We ran HISS on Ca3Ag2Sn in P4/mmm, tetragonal and found that its theoretical Eg is 0.0 eV.
When Ge4Sb2S7 in R-3m (-3% uniaxial strain along [1-100]) is calculated with r2SCAN+rVV10, the volume is 21 Å^3/atom.